First-principles data

bare Ru(0001) slab, Pt atom (in C2H6Pt; bonded to 2 C, and to 3 Ru of the surface) of reacted Pt(MeCp)Me3 (split into C2H6Pt (on Ru), C6H7 (on Ru) and CH3 (on Ru)), surface coverage 0.99 nm⁻² | r2SCAN ΔSCF on r2SCAN+rVV10 geometries (remark: its lab check passed, but had no case like this; its calibration, in a metal, may not carry over; other products may be lower; less sure for a transition metal in a compound) | Pt 4f7/2 XPS peak position on a Fermi-referenced binding-energy scale calibrated with one measured line 71.84 eV
pristine CoSi2(111) terminated by a complete Si–Co–Si triple layer, Pt atom (bonded to 8 C) of intact adsorbed Pt(MeCp)Me3, surface coverage 0.91 nm⁻² | RPBE ΔSCF on r2SCAN+rVV10 geometries (remark: its lab check passed, but had no case like this; its calibration, in a metal, may not carry over; a charge-transfer final state, so the main line may lie higher; less sure for a transition metal in a compound) | Pt 4f7/2 XPS peak position on a Fermi-referenced binding-energy scale calibrated with one measured line 73.36 eV